Computed values

Co(CH2CHCH2)(CO)3(ads) → Co(CH2CHCH)(CO)3(ads) + H(ads) on CoSi2(111) (Si termination, I precoverage 6.1 nm⁻²), A = 1.49 nm² by harmonic transition-state theory on RPBE//rev-vdW-DF2 (remark: the barrier may be far too high, as the path may not begin at the reactant's lowest pose; the layer rearranges into a higher form than its reference, and a lower one may exist; the search may have missed a lower arrangement of the layer; may be too fast, as any rise to the separated fragments isn't counted; the reactant is unbound in this method, so this means little) → log10 of the rate constant of the forward reaction in s⁻¹ at 200 °C -15.9, log10 of the rate constant of the forward reaction in s⁻¹ at 300 °C -10.9, log10 of the rate constant of the forward reaction in s⁻¹ at 400 °C -7.5
niobium subnitride (Nb2N) (P-31m), fluorine trapped by the nitrogen vacancy, energetically preferred N site, F adjacent to 6 Nb, includes forming the vacancy, F2 gas as the fluorine source, removed atom going to pure nitrogen by PBEsol on rescaled r2SCAN geometries (remark: not checked against measurements) → energy of solution ΔE_sol (ZPE not included) 2.34 eV, ΔE_sol (with r2SCAN ZPE correction) 2.36 eV
formation of Mo(NH2)I3* and HI* from Mo(NH2)(HI)I3* on the Mo/N-terminated (001) facet of β-phase Mo2N by harmonic transition-state theory on optB88-vdW//rev-vdW-DF2 (remark: the same calculation in rev-vdW-DF2 missed its lab check on barriers; the program warned about an electronic state; only an estimate, as no saddle converged) → log10 of the rate constant of the forward reaction in s⁻¹ at 200 °C 11.0, log10 of the rate constant of the forward reaction in s⁻¹ at 300 °C 11.2, log10 of the rate constant of the forward reaction in s⁻¹ at 400 °C 11.4
amorphous GaZnO_x (Ga/Zn = 1/1), O atom (bonded to 2 Ga and 1 Zn at 1.81 to 1.94 Å), defect-free, melt-quenched sample 3 by DFT (r2SCAN) (remark: such values missed their lab check; a learned potential made the glass) → ¹⁷O NMR quadrupolar coupling parameter C_Q -4.50 MHz, EFG asymmetry parameter η 0.87
reaction Cu(cyclo[CH2CH2CHCHCH2CHCHCH])* → Cu* + cyclo[CH2CH2CHCHCH2CHCHCH]* on Al/Cu-terminated η2-CuAl(001) (axes b < c < a) by rev-vdW-DF2 (remark: the saddle has no imaginary mode on a rigid slab) → stretched Cu-C bond length in the TS geometry (bond breaking) 2.22 angstrom, q_Bader(ads) at the TS -2.05 e, change in forward activation energy on including zero-point energy -0.05 eV
Bi-doped ZnO (P63mc, 6.25% of Zn sites substituted, 2.6×10²¹ cm⁻³), without spin-orbit coupling, periodic arrangement of neutral dopant atoms, undoped bulk r2SCAN cell dimensions by HSE06 on r2SCAN geometries (remark: not checked against measurements) → calculated average position of the impurity-derived gap band with respect to the valence band top 0.41 eV, calculated lower edge of the impurity band (IB) in the bandgap relative to EV 0.00 eV, calculated top of the impurity band in the band gap, measured from the valence band maximum 0.60 eV, electron occupancy of the impurity band in the bandgap 100 %, percentage bismuth character of the dopant-induced band in the gap 20 %, weight of the in-gap impurity band on the neighbors of Bi 59 %
H2* → 2 H* on the (110) facet of CoAl, Al/Co-terminated and precovered with 7.7 Cl per nm², A = 0.91 nm² by r2SCAN+rVV10//rev-vdW-DF2 (remark: the same calculation in rev-vdW-DF2 missed its lab check on clean surfaces' barriers; it may split as it lands; the program warned about an electronic state; the slab's lower magnetic state isn't used) → forward activation barrier from the adsorbed reactant 1.12 eV
reaction Rh(acac)(CO)2* + O* → Rh(CO)2* + CH3C(O)2CHC(CH3)O* on Rh(100), acac: acetylacetonate by rev-vdW-DF2 (remark: this method puts whole depositions too far uphill) → reaction energy at infinite separation of the adsorbed species 0.72 eV
4H-carborundum, Ti_Si–O_i pair, 4H polytype, charge 0, on the C site with 4 Si at 1.88 to 1.90 Å and the Si site with 4 C at 1.88 to 1.89 Å, atom: O with 1 C at 1.41 Å, 1 Si at 1.62 Å and 1 Ti at 1.91 Å, part of the defect by PBEsol ΔSCF on r2SCAN geometries (remark: such values missed their lab check) → O 1s core-level shift with respect to O_C in the +2 charge state -1.32 eV
amorphous InZnO_x (In/Zn = 1/5), O atom (neighbours Zn at 1.96 Å (which has 4 O), Zn at 1.98 Å (5 O), In at 2.13 Å (5 O), Zn at 2.23 Å (4 O)), undefected host, quenched structure no. 2, broadening width 1 eV, energies corrected to reproduce the experimental peak in ZnO by r2SCAN with a full core hole (remark: such values missed their lab check; a learned potential made the glass) → rising-edge energy at 0.25 Mb in the O K-edge absorption spectrum 531.47 eV, O K-edge XAS intensity-weighted average energy (IWAE, 528–548 eV) 538.62 eV, O K-edge NEXAFS peak position (1st of 3) 532.9 eV, E_peak (O K-edge XAS, 2nd of 3 peaks) 534.6 eV, E_peak (O K-edge absorption, peak 3 of 3) 544.0 eV
amorphous In-Ga oxide (In:Ga = 3:1), O atom (neighbours In at 2.12 Å (which has 5 O), In at 2.12 Å (6 O), In at 2.18 Å (5 O); 2.54 Å from the defect) at an O vacancy holding one H (charge +1; as H on metal; the missing O was bonded to 3 In and 1 Ga; nearest metals Ga at 2.0 Å, In at 2.1 Å, In at 2.2 Å, In at 2.4 Å and In at 3.6 Å) by DFT (r2SCAN) (remark: not checked against measurements; a learned potential made the glass; without the cell's charged background, about 0.2 eV higher per unit of positive charge; with the core hole its sign may differ) → initial-state contribution to the O 1s binding energy shift from the average over O atoms in the defect-free film -0.01 eV, O 1s binding energy shift in the initial-state approximation, relative to the same atom without the defect 0.45 eV
first transition structure for aqueous F⁻ scission of the Si-Si bond of the silicon cluster model Si(SiH3)(OH)2-SiH3, 4 further explicit waters, etchant at 1 mol/L, associative path; at this point: Si-F forms by B3LYP-D4/C-PCM → Si–Si distance to the leaving group 2.347 angstrom, magnitude of the imaginary wavenumber 34 cm^-1, Si···F distance for the bond being formed 2.438 angstrom, bond angle between the attacking and departing groups 75 °
aqueous cleavage of the Si-O bond of Si(OH)3-OAl(OH)3⁻ (a cluster model of a silicate of Al) by water (helped by H3PO4), 3 additional explicit water molecules, 1 M etchant, associative mechanism by ωB97M-V/SMD//B3LYP-D4 (remark: this method missed its lab check; in ωB97M-V/SMD it lies below a neighboring minimum, so is no barrier from that side; includes the metal's uptake of water; the metal may hold too few waters; forms with a further bridge, which can be much lower, were left out) → G_rel of the Si–O bond-forming, H-transfer transition state TS1 (25 °C, zero at separated reactants) 53.7 kJ/mol, free energy of the hydrogen-transfer transition state TS2 with respect to the isolated reactants at 25 °C 48.3 kJ/mol
an O vacancy in amorphous In-Hf-Zn oxide (In:Hf:Zn = 3:1:2), mean over sites by HISS (remark: a learned potential made the glass; not checked against measurements; some of its traps are shallow in r2SCAN, and may ionise in a larger cell; leaves out sites that trap nothing; at some sites another trap is over 1 eV lower) → (2+/0) charge transition level below the CBM -0.02 eV, E_CBM − ε(+2/0), with any energy-lowering hop made in each charge state -0.13 eV, thermodynamic +2/0 transition level measured down from the CBM, both charges on a single site 0.40 eV
4-layer GaS with AbbA CaaC AbbA BccB stacking, stacking notation starts at the bottom, capitals mark anions by HSE06 on r2SCAN+rVV10 geometries (remark: not checked against measurements) → ⟨φ⟩_2 − ⟨φ⟩_1 (layer averages of the electrostatic potential at the atoms, numbered from the lowest layer) 14.3 mV, ⟨φ⟩_3 − ⟨φ⟩_2 (layer averages of the electrostatic potential at the atoms, numbered from the lowest layer) -7.2 mV, ⟨φ⟩_4 − ⟨φ⟩_3 (layer averages of the electrostatic potential at the atoms, numbered from the lowest layer) -14.2 mV
Ru_4/CH3–Si(111) (one CH3 on each top-layer Si atom) by r2SCAN+rVV10 (remark: this method missed its lab check; reactions weren't searched for, so a lower one may exist) → energy of the surface-bond-breaking configuration relative to the lowest-energy intact configuration 0.44 eV
InGaZnO4 (R3m) with Ti on 4% of the Zn sites (4.9×10²⁰ cm⁻³), crystal with Ga and Zn in separate layers, periodic array of neutral dopants, at the undoped r2SCAN lattice, no spin-orbit coupling by TASK on r2SCAN geometries (remark: not checked against measurements) → EF − EC (rigid-band approximation, undoped host at the same electron concentration) 1.051 eV, rigid-band DOS at EF of the host at the same n-type carrier concentration 1.7e+21 per eV per cm³
interstitially incorporated Ag in amorphous Ga2O3, charge q = +1, EF − E_VBM = Eg/2, mean of the per-cell minimum-energy sites by PBEsol on r2SCAN geometries (remark: not checked against measurements; a learned potential made the glass) → insertion energy relative to bulk Ag 0.20 eV, E_sol (ref. free Ag atom) -2.89 eV
aluminium arsenide (AlAs), vanadium-on-Al substitution, μ_tot(q = 0) = 2 μB, μ_tot(q = -1) = 3 μB by DD-r2SCAN (remark: such barriers missed their lab check, and real ones can be far lower) → Marcus activation energy for electron capture by the defect in charge state 0 0.16 eV
amorphous GaZnO_x (Ga/Zn = 2/1), O vacancy (charge +1; the missing O was bonded to 2 Ga and 1 Zn; nearest metals Ga at 1.9 Å, Zn at 2.5 Å, Zn at 2.9 Å, Ga at 3.2 Å and Ga at 3.5 Å) by LAK on r2SCAN geometries (remark: not checked against measurements; a learned potential made the glass; this form is never the stable one in HSE06) → rms width of the whole ESR spectrum from In, Ga and H hyperfine coupling 113.1 mT, standard deviation σ of the entire In, Ga and H hyperfine pattern in ESR after removing the nucleus with the largest contribution 9.8 mT, participation ratio (PR) of the spin density as a fraction of a roughly 170-atom cell 0.028
a-HfOF2, reaction Hf* + 4 F* + 3 C2H6(g) → Hf vacancy + HfF(C2H5)3(g) + 3 HF(g) at a top Hf atom (originally bonded to 6 F), cell area 1.39 nm² by r2SCAN+rVV10 (remark: this method missed its lab check on which materials etch; one site of one small amorphous model) → ΔE_overall per atom removed 10.42 eV
wurtzite ZnO with Na on 16.7% of the cation sites and B on 16.7% of the cation sites, stress-free, one quasi-random Zn32Na8B8O48 cell by hybrid DFT (HSE06) (remark: the same calculation in r2SCAN+rVV10 missed its lab check) → ε∞,⊥ 3.25, out-of-plane optical dielectric constant (parallel to c) 3.32
O vacancy with added S near the interface of monoclinic HfO2(001) on amorphous SiO2, 0.2 Å from interface 1, on the monoclinic HfO2 side by TASK (remark: one site in one model; the defect moves or rebonds away from this site; includes a wider rearrangement of the stack; the same calculation in HSE06 missed its lab check) → +2/0 transition energy with respect to the valence-band top of monoclinic HfO2 1.70 eV
MoS2 monolayer on a polar CuBiP2S6 monolayer, (2×2)/(1×1) heterostructure, polar layer lattice-matched by strain and polarized away from the MoS2 on its Cu-free face by rev-vdW-DF2 (remark: not checked against measurements; this method probably binds layers somewhat too strongly) → interlayer binding energy 16.94 meV/Å^2